DFT results

formula & system & functional & remark & result \\
\hline
fluorinated monoclinic HfO2(001) with 7.6 × 10¹⁴ bridging F atoms/cm² & surface Hf atom (bonded to 4 O and 2 F, and to O of the adsorbate; 1.0 Å below the adsorbate-free surface's top heavy atom) beside intact adsorbed MeOH, areal coverage of 0.95 per square nanometer & r²SCAN+rVV10 & one of several forms of this termination; the surface is metastable, as it has a lower form & minimum Hf–O bond length 1.94 Å; maximum Hf–O bond length 2.26 Å; minimum Hf–F bond length 2.10 Å; maximum Hf–F bond length 2.17 Å; r(Hf_surf–O_ads) 2.24 Å \\
dehydrated a-SiO2 surface carrying free OH groups (1.4 per nm²) alongside strained, exposed Si atoms & Hf atom (bonded to 4 F, and to 3 O of the surface) of intact adsorbed HfF4, areal coverage of 0.69 per square nanometer & r²SCAN ΔSCF on r²SCAN+rVV10 geometries & not checked against measurements; one small patch, and a learned potential made the glass; the surface is metastable, as it has a lower form; partly dissociated, with a bond stretched by over 18%; at best metastable, as a reacted form is lower; less sure for a transition metal in a compound & hafnium 4f7/2 core-electron binding energy shift (ΔCEBE) from Hf bonded to 4 F in gaseous HfF4 -1.40 eV; ΔBE_initial(Hf 4f7/2) vs. Hf bonded to 4 F in HfF4(g) 0.05 eV; core-hole screening part of the Hf 4f7/2 CLS relative to Hf coordinated to 4 F in an isolated HfF4 molecule -1.45 eV \\
gas-phase dissociation BMe2Cl⁻ → BMeCl + CH3⁻ & - & ωB97M-V//ωB97X-D3(BJ) & not checked against measurements; the ion is at best metastable & D(0 K) 4.02 eV \\
the reaction AlH2Cl* → AlHCl* + H* on Ru(0001) & - & harmonic transition-state theory on RPBE//rev-vdW-DF2 & - & base-10 logarithm of the per-site reverse rate constant in s⁻¹ at 300 °C and unit coverages 12.6; log₁₀ of the surface reaction probability per collision from the gas phase at 300 °C 0.0 \\